Q: What does rev-vdW-DF2//r2SCAN+rVV10 give for the etch step *TaCl + *Cl → TaCl2(g) (the Ta is an adatom, and takes Cl from the terrace) on Ta(110) with 0.8 Cl per nm² on its terrace (1.23 nm² cell) (remark: not checked against measurements; its electronic state is in doubt; the product is barely a minimum)?
A: The surface reaction energy before product desorption is 0.22 eV.

Task: estimate the r2SCAN+rVV10 result for the reaction InMe3 → InMe2* + Me* (dissociative adsorption) on bare monoclinic WO3(001) (1.08 nm² cell) (remark: not checked against measurements; charge probably enters the slab's conduction band, so it's sensitive to the k-mesh and method).
Answer: E_rxn at the most stable site found (product vs. separated reactants) -2.25 eV

Task: estimate the DFT (LDA) result for perovskite BaTiO3 with 1 Zn_Ti and 2 Ta_Ti substitutions in 8 formula units (lowest arrangement found, stress-free, space group Cm, pseudocubic axes a ≤ b ≤ c) (remark: the same calculation in r2SCAN+rVV10 missed its lab check; the cell is polar, so this may be a frozen ferroelectric's response).
Answer: soft-mode frequency along the a axis 89 cm⁻¹, soft-mode frequency along the b axis 89 cm⁻¹, ω_soft (E ∥ c) 117 cm⁻¹, soft-mode dielectric strength normalised to the sum over all polar phonons (E ∥ a) 0.11, soft-mode share of the b-axis lattice permittivity 0.11 and soft-mode share of the c-axis lattice permittivity 0.30

Task: estimate the HSE06 ΔSCF on r2SCAN+rVV10 geometries result for a surface Hf atom (bonded to 4 O and 2 F, and to N of the adsorbate; 1.0 Å below the adsorbate-free surface's top heavy atom) beside intact adsorbed aniline on fluorinated m-HfO2(001) with 7.6 bridging F/nm² (coverage 0.95 per nm²) (remark: its lab check passed, but had no case like this; one of several forms of this termination; the surface is metastable, as it has a lower form; its calibration, in a metal, may not carry over; less sure for a transition metal in a compound).
Answer: Hf 4f7/2 binding energy (referenced to the vacuum level of the adsorbate-free surface, calibrated to one measured line) 22.55 eV

Q: What does DFT-r2SCAN give for an O atom (bonded to 1 In and 2 Ga; 2.91 Å from the defect) at an O vacancy (charge +2; the missing O was bonded to 1 In and 2 Ga; nearest metals Ga at 1.9 Å, Ga at 2.3 Å, In at 2.5 Å, In at 3.0 Å and Ga at 3.2 Å) in amorphous In-Ga-Zn oxide (In:Ga:Zn = 2:3:1) (remark: not checked against measurements; a learned potential made the glass; without the cell's charged background, about 0.2 eV higher per unit of positive charge; with the core hole its sign may differ)?
A: The initial-state contribution to the O 1s binding energy shift from the average over O atoms in the defect-free film is -0.06 eV and the ΔEB(O 1s, initial state) with respect to the same site in the defect-free cell is 0.34 eV.

Task: estimate the DFT (LDA) result for polar Pca2₁ ZrO2 containing Lu on 6.25% of cation sites together with compensating O-site vacancies on 1.56% of O sites ((111) film at 0% biaxial strain, one quasi-random Zr30Lu2O63 cell, uniform polarization reversal with the polar and spacer layers swapping roles) (remark: not checked against measurements).
Answer: energy barrier for polarization reversal 31.4 meV per formula unit, reaction energy of polarization switching, E_final − E_initial, without dopant rearrangement 14.9 meV per formula unit and c-axis spontaneous polarization, half the polarization change on switching 50.9 μC/cm²

Task: estimate the DFT-r2SCAN result for a hydrogen interstitial next to a germanium substitutional on lanthanum in A-type La2O3 (charge +2, C1 symmetry, local vibrational mode: the 3rd highest of 3 found about its light atoms, a bend or wag of H across its bond to O).
Answer: fractional contribution of the defect's hydrogen atom to the kinetic energy of the mode 0.67, kinetic energy distribution (KED) fraction for one oxygen atom in the vicinity of the defect 0.20, kinetic energy distribution (KED) fraction for one germanium atom in the vicinity of the defect 0.04, modal KE fraction (O neighbour, 0.97 Å from defect H) 0.02 and angle between the c axis and the displacement of the defect H atom 74 degrees

Q: What does r2SCAN+rVV10//rev-vdW-DF2 give for CH3 adsorbed on Al-terminated RuAl(100) precovered with 2.5 Me-amd per nm² (1.61 nm² cell, Me-amd: N,N'-dimethylacetamidinate) (remark: the same calculation in rev-vdW-DF2 missed its lab check on clean surfaces)?
A: The Ead (negative = bound) is -2.20 eV.

Task: estimate the DD-r2SCAN + one-dimensional multiphonon theory with HSE06 coupling result for Sc on Al's site next to interstitial H in wurtzite AlN (space group P63mc) (net spin 1 μB at charge 0 and 0 μB at charge -1) (remark: one charge is never the lowest (negative U); such values missed their lab check badly, and real capture can be far faster).
Answer: direct non-radiative multiphonon capture cross-section for electrons at 300 K, defect initially in charge state 0 1e-23 cm²

Q: What does PBEsol ΔSCF on r2SCAN+rVV10 geometries give for a Cl atom (in Cl3Hf; bonded to Hf; Cl-Hf 2.33 Å; one of 2 alike) of the adsorbed product of the step HfCl4 → HfCl3* + Cl* on clean (110) surface of InAs (coverage 0.64 per nm²) (remark: its lab check passed, but had no case like this; the product may have lower forms)?
A: The Cl 2p3/2 binding energy (referenced to the vacuum level of the adsorbate-free surface, calibrated to one measured line) is 204.57 eV.

Q: What does r2SCAN+rVV10 give for a shorted capacitor of wurtzite Al0.86Sc0.14N (0001) between Rh(111) electrodes (8 cation planes thick, ordered alloy with zigzag chains of the rarer cation, fcc Rh strained to fit the film, abrupt single-domain model, planes counted from the interface that the polarization points away from) (remark: not checked against measurements)?
A: The average atoms-in-molecules (AIM) charge per cation in cation layer 7 is 2.32 e and the average atoms-in-molecules (AIM) charge per cation in cation layer 8 is 2.23 e.

Task: estimate the one-shot HSE06 on r2SCAN+rVV10 orbitals and geometries result for a free-standing (010) slab of polar orthorhombic (Pca21) HfO2 with 6 cation layers (polar axis c, 2×1 cell, bare, doped with 1 Si for Hf per 53 Å² cell, dopants in the middle layers) (remark: not checked against measurements).
Answer: ΔE_sol (reactant α-cristobalite, product m-HfO2) 1.208 eV per Si

Q: What does optB86b-vdW on r2SCAN geometries give for interstitial rhenium diffusion in TiAlN2 (space group I4_1/amd) (an ordered alloy) (remark: not checked against measurements)?
A: The migration energy for three-dimensional diffusion is 1.55 eV and the highest saddle-point energy along the Re diffusion path relative to bulk Re is 12.37 eV.

Task: estimate the rev-vdW-DF2 result for the reaction Mo((CH3)3CN)2Cl2* → Mo(CH3C(CH2)(CH3)N)((CH3)3CN)Cl2* + H* on Mo(110) precovered with 3.4 C2H5 per nm² (1.75 nm² cell) (remark: this method missed its lab check on clean surfaces' barriers; it may split as it lands).
Answer: intrinsic activation energy of the surface step, from the adsorbed reactant 0.69 eV

Task: estimate the DFT-HSE06 result for a nitrogen substitutional on oxygen next to a germanium substitutional on yttrium in bixbyite Y2O3 (charge +3, spin 1/2, on the Y site with 6 O at a mean 2.28 Å, about C1 symmetry, nucleus: Y with 5 O at 2.16 to 2.28 Å, 3.27 Å from the atom with the most spin) (remark: the isotropic part lacks core polarization).
Answer: ⁸⁹Y isotropic hyperfine coupling constant -0.40 MHz and anisotropic ⁸⁹Y hyperfine parameter b (A∥ = a + 2b) -0.33 MHz

Task: estimate the DFT-r2SCAN result for 4H-SiC (space group P6₃mc) in which Cd replaces 2.78% of the Si atoms (1.3×10²¹ cm⁻³) (periodic array of neutral dopants, site beside 4 C (hexagonal), at the undoped r2SCAN lattice, site symmetry 3m, no spin-orbit coupling) (remark: not checked against measurements; another form is close in energy, and other methods may prefer it).
Answer: shift due to doping of the lowest-lying minority-spin state of the split conduction band minimum (CBM) 0.072 eV, spectral weight of the lowest level of the split conduction band edge (minority spin) 68 %, dopant-induced shift ΔE of the second-lowest sublevel of the minority-spin conduction-band edge 0.359 eV and spectral weight of the second-lowest CBM-derived level (minority spin) 26 %

Task: estimate the r2SCAN with HSE06 band edges result for a chromium substitutional on silicon in ZrSiO4 (space group I4_1/amd) (with the pure elements as reservoirs) (remark: not checked against measurements).
Answer: defect formation energy at mid-gap 3.56 eV and defect charge state q (EF at midgap) 0.00 e

Q: What does rev-vdW-DF2 give for *CH3CHCH3 → *CH3CCH3 + *H on NiAl(100) (Al-terminated)?
A: The carbon-hydrogen distance in the activated complex (bond being broken) is 2.07 Å, the transition-state imaginary-mode wavenumber with immobile slab atoms, sign dropped is 550 cm⁻¹, the net Bader charge of the adsorbate at the transition state is -1.23 e and the ZPE difference between transition state and initial state is -0.20 eV.

Q: What does r2SCAN+rVV10 give for the etch step (*N)2(*NH)Si(OH) + H2O(g) + H2O(g) → (*N)(*NH)Si(OH)2 + *NH + H2O(g) (H2O breaking the Si-N back bond (to *N), with a second H2O as the proton's relay) on β-phase Si3N4 (0001) surface functionalized with OH at 6.0 groups/nm² and NH at 6.0 groups/nm² (1.50 nm² cell) (remark: not checked against measurements; the surface is metastable, as it has a lower form)?
A: The energy of co-adsorption of both molecules prior to reaction (exothermic negative) is -1.26 eV, the energy of the separated products relative to the separated reactants is 0.49 eV, the overall reaction energy at the best site identified (reactants and products both separated) is -0.04 eV and the reaction energy ΔEr (free reactants to adsorbed products, desorption excluded) is 0.02 eV.

Task: estimate the r2SCAN on HSE06 geometries result for F on C's site next to P on C's site in 4H-SiC (space group P63mc) (4H polytype, charge +1, spin 1/2, on the quasi-cubic site of C and the quasi-cubic site of C, about C1 symmetry, nucleus: Si with 4 C at 1.87 to 1.90 Å, 2.98 Å from the atom with the most spin).
Answer: atomic spin population (Voronoi partitioning) 0.015 electrons

Task: estimate the r2SCAN on HSE06 geometries result for Tc on C's site in C (space group Fd-3m) (charge +1, spin 1, about Td symmetry, nucleus: C with 4 C at 1.52 to 1.55 Å, 3.93 Å from the atom with the most spin, mean of 12 alike) (remark: in a test radical the isotropic part was over 25% off the all-electron value).
Answer: ¹³C isotropic hyperfine parameter a_iso 1.36 MHz and dipolar part of the ¹³C hyperfine interaction, (A∥ − A_iso)/2 0.51 MHz

Q: What does DFT-r2SCAN give for an H atom (of a hydroxyl; nearest O at 0.965 and 2.40 Å; its O has In at 2.28 Å (which has 6 O), In at 2.41 Å (6 O), In at 2.48 Å (6 O)) at interstitial H (charge +1; as a hydroxyl; nearest metals In at 2.7 Å, Zn at 2.7 Å, Zn at 2.8 Å, In at 2.8 Å and In at 2.9 Å) in amorphous mixed oxide of indium, gallium and zinc in the atomic proportions 4:1:1 (remark: such values missed their lab check, which had only other elements; a learned potential made the glass)?
A: The NQCC C_Q for ²H is 0.309 MHz and the quadrupolar asymmetry is 0.04.

Task: estimate the DFT-HSE06 result for Ti on Se's site in free-standing monolayer InSe (remark: the same atoms are lower as another defect; such sites, shapes and spins missed their lab check).
Answer: Δz of Ti above the outermost atomic plane (q = -1) 0.38 Å and net atomic charge of Ti from Bader analysis, charge state -1 1.09 e

Q: What does DD-r2SCAN give for a zinc substitutional on aluminum next to a germanium substitutional on aluminum in α-Al2O3 (in its lowest form at each charge) (remark: the pair may not be bound; not checked against measurements)?
A: The defect relaxation volume in charge state -2 at EF = E_VBM is 18.1 Å3, the Ω_rel for q = -2 with EF at the conduction-band minimum is 2.0 Å3, the rate of change of the formation energy with equibiaxial tensile strain in (001), charge -2, Fermi level at the top of the valence band is -781 meV/%, the strain derivative of the defect formation energy for uniaxial stress along [100] (tensile strain positive), charge state -2, EF at the VBM, minimum over defect orientations is -314 meV/% and the max. dE_f/dε over orientations (uniaxial stress ∥ [100], tensile ε > 0, q = -2, EF = E_VBM) is -254 meV/%.

Q: What does DD-RSH-CAM give for a barium substitutional on gallium in zinc blende GaSb (space group F-43m)?
A: The minimum Ba–Sb interatomic distance in charge state +1 is 3.20 Å, the Ba displacement from the ideal lattice site, charge state +1 is 1.48 Å, the minimum Ba–Sb interatomic distance in charge state 0 is 3.20 Å, the Ba displacement from the ideal lattice site, charge state 0 is 1.48 Å, the minimum Ba–Sb interatomic distance in charge state -1 is 3.11 Å and the Ba displacement from the ideal lattice site, charge state -1 is 1.38 Å.

Task: estimate the DD-PBE0 on HSE06 geometries result for a nitrogen substitutional on oxygen next to a nitrogen substitutional on oxygen in rutile SnO2 (space group P4_2/mnm) (charge 0, spin 1, about C2h symmetry).
Answer: combined contribution of all nitrogen atoms to the net spin magnetisation 1.87 electrons, combined contribution of all oxygen atoms to the net spin magnetisation 0.16 electrons and combined contribution of all tin atoms to the net spin magnetisation -0.03 electrons

Task: estimate the r2SCAN+rVV10 result for RuCp2 adsorbed on Si(111), with one OH on each top Si atom (coverage 0.87 per nm², intact) (remark: an idealized termination).
Answer: d_min(Ru_ads···H_surf), nonbonded 2.60 Å and largest Ru-C bond length change, adsorbed minus free molecule 0.018 Å

Task: estimate the PBEsol on HSE06 geometries result for Os on Zr's site in monoclinic ZrO2 (space group P21/c) (charge +2, spin 1, about C1 symmetry, nucleus: Os with 7 O at 1.88 to 2.10 Å, part of the defect and with the most spin) (remark: transition-metal guests' couplings missed their lab check; much of the isotropic part may be the PAW potential's error; the PAW potential made test molecules' isotropic parts too large; the orbital term is left out, and may be large; the isotropic part lacks core polarization).
Answer: isotropic hyperfine parameter a of ¹⁸⁹Os -188 MHz

Task: estimate the BEEF-vdW on rescaled rev-vdW-DF2 geometries result for the Ti_Co defect 1.9 Å beneath the Co/Si-terminated (110) surface of CoSi2 (Ti relaxes off the site) (remark: the same calculation in rev-vdW-DF2 missed its lab check on pure metals; metastable, as the impurity lies lower away from the site).
Answer: E_sub (Ti from Ti(s), Co to FM Co(s)) 1.24 eV

Q: What does DFT-HSE06 give for a vacancy on the gallium sublattice next to a tellurium substitutional on arsenic in CuAu-type In0.5Ga0.5As (an ordered alloy, in its lowest form at each charge) (remark: not checked against measurements)?
A: The defect relaxation volume in charge state -1 at EF = E_VBM is -1.9 Å3, the Ω_rel for q = -1 with EF at the conduction-band minimum is -18.5 Å3, the rate of change of the formation energy with equibiaxial tensile strain in (001), charge -1, Fermi level at the top of the valence band is 4 meV/%, the min. dE_f/dε over orientations (uniaxial stress ∥ [100], tetragonal cell, tensile ε > 0, q = -1, EF = E_VBM) is -7 meV/% and the maximum strain derivative of the defect formation energy over orientations, uniaxial tension along [100] of the tetragonal cell, charge state -1, Fermi level at the VBM is 10 meV/%.

Task: estimate the RPBE//rev-vdW-DF2 result for the reaction Si2H6* → SiH3SiH2* + H* on Si-terminated TaSi2(10-12) precovered with 7.9 CH3O per nm² (1.53 nm² cell) (remark: the layer has a lower arrangement that the search missed; the surface itself rearranges; counts from the reactant's rearranged layer; the top may be too high, as its layer is in a higher form than the reactant's; the search may have missed a lower arrangement of the layer; may include a further rebuilding of the surface; the barrier may be far too high, as the top wasn't joined to the reactant; any barrier to entering the layer is left out; no saddle, as the path falls straight to the products).
Answer: E_max of the proposed path vs. gas-phase reactant 1.32 eV

Task: estimate the DFT-r2SCAN result for a Ga atom (bonded to 4 O; 2.99 Å from the defect) at interstitial H (charge -1; as H on metal; nearest metals Ga at 1.5 Å, Ga at 2.2 Å, Ga at 2.7 Å, Ga at 2.8 Å and Ga at 2.9 Å) in amorphous Ga2O3 (remark: such values missed their lab check; a learned potential made the glass; usually not the lowest form at this charge).
Answer: ⁷¹Ga C_Q 6.4 MHz and quadrupolar asymmetry 0.86